Computed values

Within r2SCANh, Ca₂CuZn₂P₃ (P6₃/mmc) is found to have a net magnetic moment of 0.00 μB/atom. An O interstitial (Oᵢ) in ZnTi₄N₃ (P6₃/mmc) was studied in r2SCAN, where its volume that one added O atom takes up equals 7.6 Å³ and its change of the cell's net moment with one O atom added equals 0.00 μB. Within DD-r2SCANH with spin-orbit coupling, SrSiN₂ (P2₁/c) is found to have an excess of the least direct gap over the band gap by DD-r2SCANH of 0.15 eV. Within r2SCAN, PrCo₁₂B₆ (R-3m) is found to have a bulk modulus of 212 GPa. Rb₃(CO₃)₂ (Pnnm) was studied in HSE06, where its calculated band gap equals 0.00 eV. Within r2SCAN+rVV10, the (110) surface of MgGa₂SiN₄ (Pmn2₁) (atoms: as cut) is found to have a semilocal ionisation energy of 5.36 eV and a semilocal electron affinity of 1.76 eV. A neutral O vacancy in Sr3Fe2O7 (I4/mmm) (O-rich) was studied in r2SCAN+U, where its formation energy equals 0.56 eV. La₆WO₁₂ (R-3) (without spin polarization) was studied in r2SCAN, where its density equals 6.59 g/cm³ and its cohesive energy equals 6.96 eV/atom. Within HSE06, PbYF₅ (C2/c) is found to have a calculated band gap of 6.57 eV. LuMn6Sn6 (P6/mmm) was studied in r2SCAN, where its shear modulus equals 50 GPa and its Young's modulus equals 119 GPa. Within the study of adsorption in HSE06 (starting from r2SCAN's structures), the (100) surface of Zn₂MnTa₂O₈ (C2/c) is found to have an adsorption energy of CO by HSE06 of -0.20 eV. Mg₇Al₁₆SnGe₈N₃₂ (I-42m) was studied in r2SCANh, where its volume equals 11.1 Å³/atom.